hybrid DFT (HSE06) run on Sc6InN7 (space group C2/m, monoclinic) finished: calculated direct band gap = 2.006 eV
PET-MAD-S 1.6 (machine-learned potential) run on W2Mo2BP (space group P2_1, monoclinic) finished: bulk modulus = 262 GPa
hybrid DFT (HSE06) run on In4AsSb3 (space group P-4m2, tetragonal), under 3 GPa pressure finished: calculated Eg = 0.15 eV
LAK run on Co2AgAl2 (space group I4/mmm, tetragonal) (remark: doubtful: it includes the strain energy of another functional's geometry) finished: heat of formation = -0.09 eV per atom
hybrid DFT (HSE06) run on InGaSnO5 (space group P2/m, monoclinic) finished: calculated direct band gap = 2.923 eV
DFT-PBE run on DyFe9Ge4 (space group I4/mcm) finished: heat of formation = -0.19 eV per atom
DFT (LDA) run on ScAl3O6 (space group R-3) finished: calculated direct band gap = 5.270 eV
DFT (r2SCAN) run on BaPtP (space group P2_13, cubic) finished: average DOS within approximately ±0.4 eV of the Fermi level = 0.385 states/eV per atom